DFT results

## silicon-I, vacancy-fluorine pair (V$_{Si}$–F$_{i}$), charge -1, spin 1, about C3v symmetry, nucleus: Si with 4 Si at 2.35 to 2.36 Å, 3.89 Å from the atom with the most spin, mean of 3 alike
PBEsol on HSE06 geometries results
net spin on the atom (in its Voronoi cell): 0.027 electrons